| compound | space group | method | result |
|---|---|---|---|
| Tl4Ba3O9 | R3 | r²SCAN | Tl 6s orbital occupancy per atom 0.8; occupied Tl 6s band center relative to the valence band maximum -5.26 eV; Tl 6p orbital occupancy per atom 0.8; occupied Tl 6p band center relative to the valence band maximum -2.82 eV; Ba 5p orbital occupancy per atom 5.9; occupied Ba 5p band center relative to the valence band maximum -11.18 eV |
| InTaSe2 | P-6m2 | r²SCAN | imaginary dielectric function ε_2 (interband only) at 3 eV 13; imaginary dielectric function ε_2 (interband only) at 5 eV 13 |
| Hf8C5N3 | R-3m | r²SCAN | imaginary dielectric function ε_2 (interband only) at 0.5 eV 9.9; imaginary dielectric function ε_2 (interband only) at 0.75 eV 3.2; imaginary dielectric function ε_2 (interband only) at 1 eV 2.0; imaginary dielectric function ε_2 (interband only) at 1.25 eV 3.4; imaginary dielectric function ε_2 (interband only) at 1.5 eV 3.4; imaginary dielectric function ε_2 (interband only) at 2 eV 4.0 |
| Mg2Mn3O8 | Pmn21 | r²SCAN+U | single-crystal elastic constant C44 38.8 GPa; single-crystal elastic constant C55 56.5 GPa; single-crystal elastic constant C66 110 GPa |
| Y2SiO4S | Pbcm | r²SCAN | S 3p orbital occupancy per atom 4.8; occupied S 3p band center relative to the valence band maximum -2.00 eV |
| Fe3(HPO4)4·4H2O | P21/c | r²SCAN+U | single-crystal elastic constant C44 27.7 GPa; single-crystal elastic constant C55 39.8 GPa; single-crystal elastic constant C66 31.3 GPa; single-crystal elastic constant C15 -2.2 GPa; single-crystal elastic constant C25 3.0 GPa; single-crystal elastic constant C35 4.1 GPa |
| Cs2NbSBr5 | I4mm | r²SCAN+rVV10 | m_n* parallel to the (001) plane 1.2 mₑ; electron effective mass m_e* along the c direction 17 mₑ |
| CsYTiS4 | P21/m | r²SCAN+SOC | E_g (r2SCAN+SOC) 2.41 eV |
| BaCaBiBr | R-3m | r²SCAN+rVV10 shifted to the HSE06 gap | n(E ⊥ c) at 589 nm 2.82; n_c(589 nm) 2.72 |
| C13H17FO2 | C2 | r²SCAN+rVV10 | shortest H–O distance 0.98 angstrom; shortest C–H distance 1.08 angstrom; shortest C–F distance 1.35 angstrom; shortest C–C bond length 1.38 angstrom; shortest C–O distance 1.41 angstrom |
| CuAuSeS3 | P21/m | r²SCAN shifted to the HSE06 gap | refractive index extrapolated to infinite wavelength 3.38; clamped-ion dielectric permittivity ε(∞) 11.4; refractive index n (λ = 589 nm) 4.08; static electronic birefringence 0.678; Δn at 589 nm 0.666; energy at which direct absorption first reaches 1 per micrometre 1.65 eV |
| PdTl2 | I4/mcm | r²SCAN | imaginary dielectric function ε_2 (interband only) at 0.5 eV 67; imaginary dielectric function ε_2 (interband only) at 0.75 eV 75; imaginary dielectric function ε_2 (interband only) at 1 eV 65; imaginary dielectric function ε_2 (interband only) at 1.25 eV 47; imaginary dielectric function ε_2 (interband only) at 1.5 eV 37; imaginary dielectric function ε_2 (interband only) at 2 eV 16 |